At the r2SCAN meta-GGA level, Ba5 K4 O28 W7 in P4̄ shows a static dielectric constant of 8.
According to r2SCAN meta-GGA, Au1 O4 Pt1 in Cmmm has a density of 11.10 g/cm³, an energy above competing phases of 163 meV/atom, a cohesive energy of 3.62 eV/atom and a states at Fermi level of 0.35 per eV per atom.
At the r2SCAN+rVV10 level, Hf2 I2 Te1 in R3̄m shows a volume of 27 Å³/atom.
According to a learned potential, Reuss's bound at 300 K, on a structure that the potential relaxed and DFT didn't, ordered Cs₀.₅K₀.₅TlPb in P4mm has a Reuss bulk modulus at 300 K by a learned potential of 14.6 GPa.
At the r2SCAN meta-GGA level, Au2 Cu1 Sb3 Sn3 in R3m shows a density of 8.94 g/cm³, an energy above competing phases of 41 meV/atom, a cohesive energy of 3.17 eV/atom and a states at Fermi level of 0.36 per eV per atom.
According to r2SCAN meta-GGA, Cu4 K1 Sb2 in R3̄m has a volume of 21 Å³/atom.
At the r2SCAN meta-GGA level, Ca1 Ga2 Zn3 in Cmmm shows a volume of 18 Å³/atom.
According to a symmetry test for piezoelectricity, As1 F12 Na2 Sb1 in R3̄ has a size of the longitudinal piezoelectric coefficient d along c of 0.0 pC/N, a largest coupling of a longitudinal thickness vibration of 0.0 %, a largest longitudinal piezoelectric strain coefficient of 0.0 pC/N, a largest longitudinal piezoelectric stress coefficient of 0.00 C/m², a largest transverse coefficient e31,f of a clamped film of 0.00 C/m² and a largest longitudinal piezoelectric voltage coefficient of 0 mV m/N.
At the HSE06 hybrid DFT level, Li1 S8 Sb5 in P1̄ shows a calculated band gap of 1.8 eV.
According to r2SCAN meta-GGA, rock-salt ThSe has a formation energy of -1.7 eV/atom.
At the HSE06 hybrid DFT level, O7 Sb2 W1 in Pc shows a calculated least direct gap of 2.63 eV.
According to r2SCAN+U, Co3 Li4 O9 Ti2 in C2/m has a density of 4.57 g/cm³ and an energy above competing phases of 25 meV/atom.